Calculated properties

optB88-vdW//rev-vdW-DF2 predicts that the bond scission of adsorbed CH3NHCH2 that gives CH3NHCH* and H* on iridium (111) (remark: not checked against measurements) has a reaction energy at infinite separation of the adsorbed species of -0.09 eV.

r2SCAN+rVV10//rev-vdW-DF2 gives the bond scission of adsorbed CHCHO that gives C2H2* and O* on ruthenium (0001) (remark: not checked against measurements) a reaction energy at infinite separation of the adsorbed species of -1.27 eV.